When C on P's site next to C on P's site in zinc-blende InP in F-43m (charge +1, spin 1/2, about Cs symmetry, nucleus: In with 1 C at 2.35 Å, 2 P at 2.61 Å and 1 In at 3.08 Å, 3.75 Å from the atom with the most spin) is calculated with DD-PBE0 on HSE06 geometries (remark: this charge is never the stable one), the ∫(ρ↑ − ρ↓) dV over the atom's Voronoi cell is 0.085 electrons. When Ca on Hf's site next to Ti on Hf's site in monoclinic HfO2 in P21/c (charge -1, spin 1/2, about C1 symmetry, nucleus: Hf with 7 O at 1.98 to 2.30 Å, 2.18 Å from the atom with the most spin) is calculated with DD-PBE0 on HSE06 geometries (remark: this charge is never the stable one), the ∫(ρ↑ − ρ↓) dV over the atom's Voronoi cell is -0.013 electrons. We ran PBEsol on HSE06 geometries on the Mn–Ga complex (Mnᵢ–Ga_{Si}) in Si (charge 0, spin 2, about Cs symmetry, nucleus: Si with 3 Si at 2.34 to 2.39 Å, 1 Ga at 2.45 Å and 1 Mn at 2.77 Å, 2.77 Å from the atom with the most spin) and found that its ∫(ρ↑ − ρ↓) dV over the atom's Voronoi cell is 0.040 electrons. When a Cd dopant on a Si site (Cd_{Si}) in zincblende SiGe (an ordered alloy, charge 0, spin 1, about C3v symmetry, nucleus: Ge with 3 Si at 2.37 Å and 1 Cd at 2.50 Å, 4.21 Å from the atom with the most spin) is calculated with DD-PBE0 on HSE06 geometries (remark: the ground state is unsure; probably depends on the cell's size), the ∫(ρ↑ − ρ↓) dV over the atom's Voronoi cell is 0.012 electrons. We ran PBEsol on HSE06 geometries on a Ni dopant on a Zr site (Ni_{Zr}) in monoclinic ZrO₂ (charge -2, spin 1, about C1 symmetry, nucleus: Zr with 7 O at 1.97 to 2.33 Å, 3.8 Å from the atom with the most spin) and found that its ∫(ρ↑ − ρ↓) dV over the atom's Voronoi cell is 0.007 electrons. When a Fe dopant on a Si site (Fe_{Si}) in zincblende SiC (3C polytype, charge 0, spin 2, about C3v symmetry, nucleus: Si with 4 C at 1.88 to 1.89 Å, 3.07 Å from the atom with the most spin, mean of 3 alike) is calculated with DD-PBE0 on HSE06 geometries (remark: may be spin-contaminated), the ∫(ρ↑ − ρ↓) dV over the atom's Voronoi cell is 0.012 electrons. We ran PBEsol on HSE06 geometries on Si on Ga's site next to a vacancy of P in zinc-blende GaP in F-43m (charge -1, spin 1/2, about C1 symmetry, nucleus: Ga with 3 P at 2.40 to 2.55 Å and 1 Ga at 2.69 Å, 3.45 Å from the atom with the most spin) (remark: a lower, rearranged state exists) and found that its ∫(ρ↑ − ρ↓) dV over the atom's Voronoi cell is 0.047 electrons. We ran r²SCAN on HSE06 geometries on the Si–N complex (Si_{Ge}–N_{O}) in rutile GeO₂ in P4₂/mnm, tetragonal (charge 0, spin 1/2, about C2v symmetry, nucleus: Si with 5 O at 1.80 to 1.81 Å and 1 N at 1.89 Å, part of the defect, 1.89 Å from the atom with the most spin) and found that its ∫(ρ↑ − ρ↓) dV over the atom's Voronoi cell is -0.010 electrons. We ran HSE06 on an Al dopant on an Y site (Al_{Y}) in bixbyite Y₂O₃ (charge +2, spin 1, on the Y site with 6 O at a mean 2.28 Å, about C2 symmetry, nucleus: Y with 6 O at 2.22 to 2.43 Å, 2.24 Å from the atom with the most spin, mean of 2 alike) and found that its ∫(ρ↑ − ρ↓) dV over the atom's Voronoi cell is -0.014 electrons, its N_s↑ − N_s↓ in the atom's PAW sphere is -0.002 electrons, its net p-electron spin within the atom's projector augmented-wave sphere is -0.007 electrons and its integrated d spin density inside the atomic PAW sphere is -0.016 electrons. We ran PBEsol on HSE06 geometries on Co on Ge's site in diamond-cubic Ge in Fd-3m (at the measured lattice, charge -2, spin 3/2, about Td symmetry, nucleus: Ge with 4 Ge at 2.44 to 2.45 Å, 6.18 Å from the atom with the most spin, mean of 12 alike) and found that its ∫(ρ↑ − ρ↓) dV over the atom's Voronoi cell is 0.020 electrons. When N on O's site next to Y on Al's site in α-Al2O3 in R-3c (charge 0, spin 1/2, about C1 symmetry, nucleus: Y with 5 O at 2.06 to 2.28 Å and 1 N at 2.31 Å, part of the defect, 2.31 Å from the atom with the most spin) is calculated with r²SCAN on HSE06 geometries, the ∫(ρ↑ − ρ↓) dV over the atom's Voronoi cell is 0.026 electrons. When Mn on Hf's site in HfZrO4 in Pc (polar orthorhombic phase, Hf and Zr in alternate (001) planes, charge -1, spin 2, about C1 symmetry, nucleus: Zr with 7 O at 2.04 to 2.25 Å, 3.37 Å from the atom with the most spin) is calculated with HSE06, the ∫(ρ↑ − ρ↓) dV over the atom's Voronoi cell is 0.002 electrons, the N_s↑ − N_s↓ in the atom's PAW sphere is 0.001 electrons and the integrated d spin density inside the atomic PAW sphere is 0.001 electrons. When the Si–Li complex (Si_{Ga}–Li_{Ga}) in β-Ga₂O₃ in C2/m, monoclinic (charge +1, spin 1, on the Ga site with 4 O at a mean 1.84 Å and the Ga site with 4 O at a mean 1.84 Å, about C1 symmetry, nucleus: Ga with 6 O at 1.91 to 2.09 Å, 2.0 Å from the atom with the most spin) is calculated with PBEsol on HSE06 geometries, the ∫(ρ↑ − ρ↓) dV over the atom's Voronoi cell is -0.006 electrons. When the B–Al complex (B_{C}–Al_{C}) in diamond (C) (charge +1, spin 1/2, about Cs symmetry, nucleus: C with 4 C at 1.53 to 1.55 Å, 2.37 Å from the atom with the most spin) is calculated with r²SCAN on HSE06 geometries (remark: probably depends on the cell's size), the ∫(ρ↑ − ρ↓) dV over the atom's Voronoi cell is 0.027 electrons. When an Ir dopant on a Ti site (Ir_{Ti}) in rutile TiO₂ in P4₂/mnm, tetragonal (charge +2, spin 3/2, about D2h symmetry, nucleus: O with 3 Ti at 1.93 to 2.00 Å, 3.5 Å from the atom with the most spin, mean of 4 alike) is calculated with r²SCAN on HSE06 geometries, the ∫(ρ↑ − ρ↓) dV over the atom's Voronoi cell is 0.010 electrons. We ran DD-PBE0 on HSE06 geometries on Si on Al's site next to Zr on Al's site in wurtzite AlN in P63mc (charge +1, spin 1/2, about C1 symmetry, nucleus: Zr with 5 N at 2.03 to 2.73 Å, part of the defect and with the most spin) and found that its ∫(ρ↑ − ρ↓) dV over the atom's Voronoi cell is 0.612 electrons.